Calculated properties

Task: estimate the r2SCAN+rVV10 result for Bi1 Mo2 Na1 O8 (I-4, tetragonal).
Answer: net spin moment 0.00 Bohr magnetons per atom

Q: What does DFT-r2SCAN give for N1 Nb1 (P4/nmm, tetragonal)?
A: The net spin moment is 0.00 Bohr magnetons per atom.

Task: estimate the r2SCAN+rVV10 result for Ag8 B8 Gd1 Hg14 Li1 Se32 (P-4, tetragonal) (remark: the magnetic order is undecided).
Answer: net spin moment 0.11 Bohr magnetons per atom

Q: What does DFT-r2SCAN give for Ga3 Ge4 Pt4 (R-3m, rhombohedral)?
A: The net spin moment is 0.00 Bohr magnetons per atom.

Task: estimate the r2SCAN+rVV10 result for K2MgSiS4 (Fddd).
Answer: net spin moment 0.00 Bohr magnetons per atom

Q: What does r2SCAN+rVV10 give for H2 Na4 Pt5 (P4/mnc, tetragonal)?
A: The net spin moment is 0.00 Bohr magnetons per atom.

Task: estimate the r2SCAN+D4 result for S6 Ti7 (P63/mmc, hexagonal).
Answer: net spin moment 0.00 Bohr magnetons per atom

Task: estimate the r2SCAN+rVV10 result for Cs10Ag5MnTa4Te20 (Fddd) (remark: the magnetic order is undecided).
Answer: net spin moment 0.05 Bohr magnetons per atom